[r2SCAN+rVV10] vacancy-compensated Ba-doped Pca2₁ HfO2, Ba on 6.25% of cation sites and vacancies on 3.12% of O sites, εxx = εyy = 0% referred to the polar phase's (001) plane, this phase's own lowest-energy orientation, one SQS realization, Hf30Ba2O62: effective coordination number of barium = 6.7, mean bond length around Ba = 2.600 Å, effective coordination number of hafnium = 6.5, mean bond length around Hf = 2.125 Å, effective coordination number of oxygen = 3.2, mean bond length around O = 2.126 Å